crystal, space group, case, method, atomic volume [Å3/atom]
Au1 Mg3 Zn2, Amm2, -, DFT-LDA, 16
Ge2 Lu1 Nb1 O8, I4̄, -, r²SCAN, 10
Br6 Hg1 La1 Tl1, P312, pressurized to 1 GPa, TM, 35
Au2 Pt1 Zn3, P4/mmm, -, r²SCAN, 15
KTlGeCl5Br, Imm2, -, r²SCAN, 27
Ca1 Mg7 Se8, F4̄3m, -, GGA-PBEsol, 27
Hf2ZrN2, R-3m, -, HSE, 14
Br3 Cl1 Cs2 Hg1, Immm, -1% biaxial strain parallel to (100), PET-OMAD-S (machine-learned potential), 37
Hf1 Mg1 Zn1, I4mm, -, GGA-PBEsol, 19
Hf1 O7 Si2 Sn1, C2, -, MS-PBEl, 13
Au2 La1 Pt1, I4/mmm, -, r2SCAN+SOC, 21
In2SSe2, Cm, -, r²SCAN, 29